AgMg8 [I4/mmm, no. 139] by HSE06, intrinsic part, bands filled at 300 K (remark: two meshes differ by 20) -> HSE06 spin Hall conductivity with spin polarization parallel to the spin current 9 ħ/e S/cm